DFT results

formula; symmetry; system; method; remark; result; expt.
In2Al5Sb7; No. 44; Sb-site Si (site 1 of 4), substituted fraction x = 1/14; HSE06 hybrid DFT; -; "theoretical widest gap near the Fermi level 1.187 eV; theoretical gap between filled and empty levels 0.000 eV"; -
TlIn4I5; Immm; -; DFT (PBEsol); -; "theoretical widest gap near the Fermi level 0.941 eV; theoretical gap between filled and empty levels 0.941 eV"; -
WMoS3Se; Imm2; Bi substituting for Mo (site 1 of 2), 1 in 4; PBE0; -; "theoretical widest gap near the Fermi level 0.204 eV; theoretical gap between filled and empty levels 0.000 eV"; -
In2Ga2Al3N7; Cm; -; DD-r²SCANH; -; "theoretical widest gap near the Fermi level 3.072 eV; theoretical gap between filled and empty levels 3.072 eV"; -
Sr3PbTe4; No. 47; neutral H at an interstitial site, cell size N_atoms = 32; HSE12s; -; "theoretical widest gap near the Fermi level 1.148 eV; theoretical gap between filled and empty levels 1.148 eV; net spin moment of the cell 1 μB; largest spin moment on one atom 0.331 μB"; -
Tl4ZrTe4; No. 12; -; r2SCAN meta-GGA; -; "theoretical widest gap near the Fermi level 0.632 eV; theoretical gap between filled and empty levels 0.632 eV"; -
ScBr3; -; Br-site Se in a sheet, doped with 4.17% selenium; r²SCAN+D3(BJ)-ATM; doubtful; theoretical widest gap near the Fermi level 1.806 eV; -
CsRbHOCl; Cm; neutral H vacancy, 30-atom cell; N12; -; "theoretical widest gap near the Fermi level 2.131 eV; theoretical gap between filled and empty levels 1.189 eV"; -
SiC2N4; No. 224; C-site Ge, substituted fraction x = 1/16; r2SCAN meta-GGA; -; "theoretical widest gap near the Fermi level 3.026 eV; theoretical gap between filled and empty levels 3.026 eV"; -
Zn6SSe2Te3; No. 8; neutral native Zn interstitial, cell size N_atoms = 24; PBEsol+D3; -; "theoretical widest gap near the Fermi level 0.258 eV; theoretical gap between filled and empty levels 0.258 eV"; -
γ-TeO2; P212121; Be substituting for Te, 1 in 8; HSE06 hybrid DFT; -; "theoretical widest gap near the Fermi level 4.178 eV; theoretical gap between filled and empty levels 4.178 eV"; undoped TeO2 (amorphous): optical gap 3.79 eV (bulk glass)
Ga3AlB3N7; R3m; -; EV93; -; "theoretical widest gap near the Fermi level 3.090 eV; theoretical gap between filled and empty levels 3.090 eV"; -